Calculated properties

When an O atom (in C3H7O; bonded to C, and to Ga of the surface) of reacted iPrOH (split into C3H7O (on Ga) and H (on N)) on bare GaN(10-10) (coverage 1.01 per nm²) is calculated with r2SCAN on r2SCAN+rVV10 geometries (remark: other products may be lower), the Bader charge of O (ground state) is -1.23 e, the Bader charge of O (with the core hole, counting its charge) is -0.71 e and the adsorbate's gain of Bader electrons with the core hole (which overstates the charge transfer) is 0.26.